Calculated properties

Within ωB97M-V/SMD//B3LYP-D4 with 12 explicit outer waters, the equilibrium in water between reactants [MoO$_3$(OH)]⁻ + C$_2$H$_6$O$_2$ and products [MoO$_3$(C$_2$H$_5$O$_2$)]⁻ + H$_2$O (ligand, in any protonation state: ethylene glycol) (remark: not checked against measurements, and ωB97M-V/SMD's mean absolute error on binding constants is 1.8 log units) is found to have a logarithm of the equilibrium constant (log_10 K) at 25 °C of -0.7 and a standard reaction Gibbs energy at 25 °C of 4.2 kJ mol⁻¹.
the aqueous equilibrium [NbF5(OH)]⁻ + HF ⇌ [NbF6]⁻ + H2O was studied in ωB97M-V/C-PCM//B3LYP-D4 with no outer waters (remark: not checked against measurements, and ωB97M-V/SMD's mean absolute error on binding constants is 8.1 log units), where its logarithm of the equilibrium constant (log_10 K) at 25 °C equals 6.3.
the reaction of [MoOF$_3$(OH)(H$_2$O)] with HF in water to give [MoOF$_4$(H$_2$O)] and H$_2$O was studied in r2SCAN-D4/SMD//B3LYP-D4 with no outer waters (remark: not checked against measurements, and ωB97M-V/SMD's mean absolute error on binding constants is 8.1 log units), where its logarithm of the equilibrium constant (log_10 K) at 25 °C equals 1.4.
Within LC-ωPBE-D3(BJ)/SMD//B3LYP-D4 with no outer waters, [RuO$_2$F$_2$(H$_2$O)](aq) + HF ⇌ [RuOF$_3$(OH)(H$_2$O)](aq) (remark: not checked against measurements, and ωB97M-V/SMD's mean absolute error on binding constants is 8.1 log units) is found to have a logarithm of the equilibrium constant (log_10 K) at 25 °C of -8.5.
the solution equilibrium [MoO$_2$F$_4$]^2- + HF <=> [MoOF$_5$(OH)]^2- with water as the solvent was studied in r2SCAN-D4/SMD//B3LYP-D4 with no outer waters (remark: not checked against measurements, and ωB97M-V/SMD's mean absolute error on binding constants is 8.1 log units), where its logarithm of the equilibrium constant (log_10 K) at 25 °C equals -9.3.
the aqueous equilibrium [MoO3(OH)]⁻ + C3H6O3 ⇌ [MoO2(C3H4O3)(OH)(H2O)]⁻ (ligand, in any protonation state: L-lactate) was studied in ωB97M-V/SMD//B3LYP-D4 with 12 explicit outer waters plus a DLPNO-CCSD(T) correction found without them (remark: not checked against measurements, and ωB97M-V/SMD's mean absolute error on binding constants is 1.8 log units), where its logarithm of the equilibrium constant (log_10 K) at 25 °C equals 2.7.
Within PBE0-D3(BJ)/SMD//B3LYP-D4 with no outer waters, the formation of [HfF(OH)$_5$]²⁻ from [Hf(OH)$_6$]²⁻ and HF in aqueous solution with release of H$_2$O (remark: not checked against measurements, and ωB97M-V/SMD's mean absolute error on binding constants is 8.1 log units) is found to have a logarithm of the equilibrium constant (log_10 K) at 25 °C of 13.9.
the ligand exchange [WO$_2$Cl(OH)$_2$(H$_2$O)]⁻ + H⁺ + Cl⁻ → [WO$_2$Cl$_2$(OH)(H$_2$O)]⁻ + H$_2$O in water was studied in r2SCAN-D4/SMD//B3LYP-D4 with 12 explicit outer waters (remark: not checked against measurements, and ωB97M-V/SMD's mean absolute error on binding constants is 1.8 log units), where its logarithm of the equilibrium constant (log_10 K) at 25 °C equals -6.7.
the aqueous equilibrium [Pt(OH)6]²⁻ + Cl⁻ + H⁺ ⇌ [PtCl(OH)5]²⁻ + H2O was studied in r2SCAN-D4/SMD//B3LYP-D4 with no outer waters and a literature proton hydration energy (remark: not checked against measurements, and ωB97M-V/SMD's mean absolute error on binding constants is 8.1 log units), where its logarithm of the equilibrium constant (log_10 K) at 25 °C equals 16.5.
the reaction of [TaF$_2$(OH)$_3$(H$_2$O)] with HF in water to give [TaF$_3$(OH)$_2$(H$_2$O)] and H$_2$O was studied in ωB97M-V/SMD//B3LYP-D4 with 12 explicit outer waters plus a DLPNO-CCSD(T) correction found without them (remark: not checked against measurements, and ωB97M-V/SMD's mean absolute error on binding constants is 1.8 log units), where its logarithm of the equilibrium constant (log_10 K) at 25 °C equals 3.3.
Within ωB97M-V/C-PCM//B3LYP-D4 with no outer waters, [ReO$_2$(O$_2$)(OH)(H$_2$O)](aq) + H$_2$O$_2$ ⇌ [ReO$_3$(HO$_2$)(H$_2$O$_2$)(H$_2$O)](aq) (ligand, in any protonation state: peroxide) (remark: not checked against measurements, and ωB97M-V/SMD's mean absolute error on binding constants is 8.1 log units) is found to have a logarithm of the equilibrium constant (log_10 K) at 25 °C of -4.3.
Within ωB97M-V/C-PCM//B3LYP-D4 with no outer waters, the reaction [TaO(OH)$_3$(H$_2$O)$_2$] + C$_2$H$_8$O$_7$P$_2$ ⇌ [Ta(C$_2$H$_6$O$_7$P$_2$)(OH)$_3$(H$_2$O)] + 2 H$_2$O in aqueous solution (ligand, in any protonation state: 1-hydroxyethane-1,1-diphosphonate) (remark: not checked against measurements, and ωB97M-V/SMD's mean absolute error on binding constants is 8.1 log units) is found to have a logarithm of the equilibrium constant (log_10 K) at 25 °C of 18.3.
Within PBE0-D3(BJ)/SMD//B3LYP-D4 with 12 explicit outer waters, the aqueous equilibrium [VO2(OH)2]⁻ + H2O2 ⇌ [VO(O2)(OH)2]⁻ + H2O (ligand, in any protonation state: peroxide) (remark: not checked against measurements, and ωB97M-V/SMD's mean absolute error on binding constants is 1.8 log units) is found to have a logarithm of the equilibrium constant (log_10 K) at 25 °C of 4.8.
the reaction [As(OH)$_3$] + C$_2$H$_2$O$_4$ ⇌ [As(C$_2$O$_4$)(OH)] + 2 H$_2$O in aqueous solution (ligand, in any protonation state: oxalate) was studied in r2SCAN-D4/SMD//B3LYP-D4 with no outer waters (remark: not checked against measurements, and ωB97M-V/SMD's mean absolute error on binding constants is 8.1 log units), where its logarithm of the equilibrium constant (log_10 K) at 25 °C equals -0.8.
Within PBE0-D3(BJ)/SMD//B3LYP-D4 with 12 explicit outer waters, the equilibrium in water between reactants [WO$_2$F(OH)$_2$(H$_2$O)]⁻ + HF and products [WO$_2$F$_2$(OH)(H$_2$O)]⁻ + H$_2$O (remark: not checked against measurements, and ωB97M-V/SMD's mean absolute error on binding constants is 1.8 log units) is found to have a logarithm of the equilibrium constant (log_10 K) at 25 °C of 2.1.
the formation of [TiOF$_2$(OH)$_2$]²⁻ from [TiOF(OH)$_3$]²⁻ and HF in aqueous solution with release of H$_2$O was studied in PBE0-D3(BJ)/SMD//B3LYP-D4 with 12 explicit outer waters (remark: not checked against measurements, and ωB97M-V/SMD's mean absolute error on binding constants is 1.8 log units), where its logarithm of the equilibrium constant (log_10 K) at 25 °C equals 7.6.